Simulation summary

Calculations on hexagonal HgAg4Sr (space group P-6m2, No. 187) with PET-OMat-S (machine-learned potential) yield a maximum zone-centre vibrational frequency of the computational cell of 174.1 cm⁻¹.
Calculations on rhombohedral RhAgS2 (space group R-3m, No. 166) with DFT (r2SCAN) yield an electron effective mass m* of 0.30 m0.
With r²SCAN+D3(BJ), we obtain for Ta3Nb4 (space group I4/mmm) (-0.75% biaxial strain in the (110) plane) a calculated E_gap of 0.00 eV.
With DFT (r2SCAN), we obtain for monoclinic SnAu2Cu3 (space group C2/m, No. 12) ((010) in-plane biaxial strain of -1%) a minimum optical phonon frequency ω_min at the Γ point (imaginary modes negative) of 68.02 cm⁻¹.
Calculations on monoclinic Sn2CdPbSe4 (space group P2/m, No. 10) ((001) in-plane biaxial strain of +1.6%) with HISS yield a calculated E_gap of 0.00 eV.
With PET-MAD-S 1.6 (machine-learned potential), we obtain for tetragonal MgCaS2 (space group P4/mmm, No. 123) (+3.6% biaxial strain parallel to (001), zero out-of-plane strain) a strain energy E_s of 25.09 meV atom⁻¹ and a mean in-plane stress σ_∥ (positive = tensile) of 4.914 GPa.
With DFT (LDA), we obtain for cubic Sc3MgO (space group Pm-3m, No. 221) (sheared by +1.5% between the [110] and [001] axes) a density of states within about 0.2 eV of the Fermi energy of 0.602 states/eV per atom, a strain energy E_s of 0.943 meV atom⁻¹ and a shearing stress of 1.170 GPa.
With hybrid DFT (HSE06), we obtain for orthorhombic Zn3Co6Si2Ge (space group Cmmm, No. 65) ((001) in-plane biaxial strain of +2%) a calculated E_gap of 0.00 eV.
Calculations on tetragonal Al4NiCo (space group P4/mmm, No. 123) with r²SCAN+rVV10 (remark: doubtful) yield a formation energy referenced to the Fm-3m phases of CoAl2 and NiAl2 of -2.262 meV atom⁻¹.
With hybrid DFT (HSE06), we obtain for tetragonal RbCsSe (space group P4_2/mmc, No. 131) a calculated E_gap of 2.46 eV.
With BLYP+D3(BJ), we obtain for tetragonal NbCsNa2O4 (space group I-42m, No. 121) ((001) in-plane biaxial strain of -2%) a total (electronic + ionic) dielectric constant of 6.0.
Calculations on tetragonal AgScSr2O4 (space group P4/mmm, No. 123) (using the Ba2ScAgO4 cell parameters) with hybrid DFT (HSE06) yield a calculated min. direct gap of 3.264 eV.
With PET-OMat-S (machine-learned potential), we obtain for orthorhombic Ir6Lu2YCa3 (space group Cmmm, No. 65) a minimum optical phonon frequency ω_min at the Γ point (imaginary modes negative) of 62.18 cm⁻¹.
With r²SCAN+D3(BJ)-ATM, we obtain for monoclinic Ti2LuYN2O4 (space group C2, No. 5) a volume of 11.3 Å³ per atom.
With DFT (LDA), we obtain for Mg3CdO2S2 (space group C2) a volume of 16.8 Å³ per atom.
Calculations on trigonal Sn3Ge2S10 (space group P-3m1, No. 164) ((0001) in-plane biaxial strain of -2.4%) with DSH yield a calculated E_gap of 1.71 eV.
Calculations on β-dialuminium titanium pentaoxide (space group Cmcm, No. 63) (-1% axial strain in the [001] direction) with DFT (r2SCAN) yield a minimum optical phonon frequency ω_min at the Γ point (imaginary modes negative) of 175.8 cm⁻¹, an average electronic part of the relative permittivity of 3.849 and a n_∞ (orientational average) of 1.962. Measurements on unstrained Al2TiO5 (orthorhombic, Cmcm) find a refractive index of 2.04 (at 589 nm, greatest principal value).
Calculations on tetragonal Rh4Ti (space group I4/mmm, No. 139) with hybrid DFT (HSE06) yield a calculated E_gap of 0.00 eV.
Calculations on tetragonal AgPt2 (space group I4/mmm, No. 139) with DFT (r2SCAN) yield a ρλ figure of merit for basal-plane transport of 5.874 10⁻¹⁶ Ω m² and a c-axis resistivity–mean free path product of 11.81 10⁻¹⁶ Ω m².
With r²SCAN+D3(BJ), we obtain for trigonal SnTaS2Se2 (space group P3m1, No. 156) a volume of 22.3 Å³ per atom.
With DFT-PBEsol, we obtain for tetragonal W4La2SiGe3C2 (space group I4mm, No. 107) a bulk modulus of 183 GPa.
Calculations on cubic AuZrMgLi (space group F-43m, No. 216) with hybrid DFT (HSE06) yield a calculated E_gap of 0.59 eV.
With AM05, we obtain for trigonal In3AgLa2 (space group P3m1, No. 156) (under 3 GPa) a volume of 25.6 Å³ per atom.
Calculations on rhombohedral Hg2Cd3Se5 (space group R3m, No. 160) (using the Cd3Hg2S5 cell parameters) with PET-OMAD-S+D3(BJ) (machine-learned potential) (remark: without LO-TO splitting) yield a highest optical phonon frequency at Γ of 242 cm⁻¹.